Formula, Symmetry, System, Functional, Net spin moment of the cell [μB], Largest spin moment on one atom [μB]
sodalite-type C4A3, -, "Sb replacing Ca, 1/8 substitution", HLE17, 1, 0.381
Y3AlO6, Cmc21, "Cd substituting for Al, 1 in 4", GGA-PBEsol, 1, 0.195